Computed values

When TiGeSi2N4O2 (space group P1, no. 1) (+2% uniaxial strain along [010], other dimensions held) is calculated with PBE, the mean NN distance is 1.720 Å, the shortest Ge–neighbor distance in the first coordination shell is 1.800 Å and the longest center-to-vertex distance in the Ge coordination polyhedron is 1.867 Å.